First-principles data

MgAuCl3 [R-3] / B3LYP / calculated E_gap: 4.02 eV